HSE06 hybrid DFT predicts that the (Sc_Hf–N_O) defect complex in HfO2 (Pca2_1, orthorhombic) (charge +3, spin 1/2, on the O site with 3 Hf at a mean 2.10 Å, about C1 symmetry, nucleus: Hf with 7 O at 2.08 to 2.30 Å, 3.05 Å from the atom with the most spin) (remark: the electron may be partly the host's own) has a net spin on the atom (in its Voronoi cell) of 0.009 electrons, a net s spin on the atom (in its PAW sphere) of 0.001 electrons, a net p spin on the atom (in its PAW sphere) of 0.002 electrons and a net d spin on the atom (in its PAW sphere) of 0.005 electrons.